Simulation summary

| crystal | system | method | remark | s-orbital spin population in the atom's PAW sphere [electrons] | p-orbital spin population in the atom's PAW sphere [electrons] | local d spin magnetization in the PAW sphere [electrons] |
|---|---|---|---|---|---|---|
| a-InGaZnO4 (cooling rate 270 K/ps) | In atom (neighbours O at 2.03, 2.18, 2.19, 2.20, 2.23 and 2.28 Å; nearest metal Ga at 3.11 Å; 4.41 Å from the defect) at an O vacancy holding one H (charge 0; as H on metal; the missing O was bonded to 2 In and 1 Ga; nearest metals In at 2.0 Å, Zn at 2.2 Å, Zn at 2.6 Å, Zn at 2.7 Å and Ga at 2.9 Å) | DFT-r2SCAN | a learned potential made the glass; it may ionize in a larger cell | 0.004 | 0.002 | 0.001 |